DFT results

## interstitial N₂ in a-InGaZnO with In:Ga:Zn = 10:1:1, charge 0, as an N2 molecule, with N bonded to In at 2.61 Å, In at 2.63 Å, and N bonded to Zn at 2.23 Å
DFT (r2SCAN) results
remark: a learned potential made the glass
bond distance R_N–N: 1.096 Å
highest harmonic wavenumber of the defect with the host atoms frozen: 2356 cm-1
average net Bader charge on that N: -0.07 e

## interstitial molecular N₂ in amorphous indium gallium oxide (In:Ga = 3:1), charge 0, as an N2 molecule, with N bonded to In at 2.60 Å, and N bonded to In at 2.49 Å
DFT (r2SCAN) results
remark: a learned potential made the glass
bond distance R_N–N: 1.094 Å
highest harmonic wavenumber of the defect with the host atoms frozen: 2365 cm-1
average net Bader charge on that N: -0.07 e